Computed values

| Crystal | Symmetry | Functional | Result |
|---|---|---|---|
| hexagonal LaPt3Ge2 | No. 194 | r2SCAN | real part of the dielectric function at 633 nm -1.7; imaginary dielectric function ε_2(633 nm) 12 |
| B20 RuGe | - | r2SCAN with spin–orbit coupling | hole-band spin splitting 68 meV; conduction-band spin splitting 72 meV |